Simulation summary

Sr2RuGaO6 [Fm-3m] by r2SCAN (remark: not the ground state) => largest spin moment on one atom 1.734 μB